Computed values

* PbCs₂F₆ (P3̄m1), (112̄0) surface, 6.4 Å thick film: DFT-PBEsol electron affinity χ 4.12 eV
* PtIrGe₂ (P2₁/m), Va_Ge× (6-fold site), 32-site supercell: DFT (r2SCAN) mean outward NN displacement Δr around the defect 0.018 angstrom, largest atomic shift in the host crystal 0.117 angstrom
* La2CuO4 (Cmce), Ba substituting for La, 1 in 8: PET-OMat-S (machine-learned potential) substitutional energy 2.68 eV
* GaCuPdHf (F4̄3m), (110) surface, 4.4 Å thick film: r2SCAN+SOC surface energy 1.61 J m⁻²
* huntite-type Al₃DyB₄O₁₂, Va_O× (site 1 of 3), 40-site supercell: DFT-PBEsol mean outward NN displacement Δr around the defect -0.107 angstrom, largest atomic shift in the host crystal 0.107 angstrom
* Ag2TlAsS4 (I222), (010) surface, 10.2 Å film: SCAN+rVV10 (remark: doubtful: it includes the strain energy of another functional's geometry) surface energy 0.30 J m⁻²
* In₅Co (I4/mcm), Cu_Co, site fraction 1/4: DFT (r2SCAN) density of states within about 0.4 eV of the Fermi energy 0.439 states/eV per atom
* V₂Ti (Fd3̄m), Nb_Ti, site fraction 1/8: MVS density of states within about 0.4 eV of the Fermi energy 2.101 states/eV per atom
* AlGaNSb (Cc): hybrid DFT (HSE06) calculated widest gap in the density of states around EF 1.107 eV, calculated gap between the highest occupied and lowest unoccupied levels 1.107 eV
* GaAl₃Se₄TeS (Pm): PET-OMat-S+D3(BJ) (machine-learned potential) bulk modulus K 27 GPa
* Sn₆Au₃NiPd₂ (C2/m): MACE-MPA-0 (machine-learned potential) (remark: without LO-TO splitting) ω_max(Γ) 196 cm-1
* W2IrCo (P4/mmm), neutral Ir-on-W antisite, 32-atom cell, from the pure elements: BEEF-vdW formation energy E_f -0.14 eV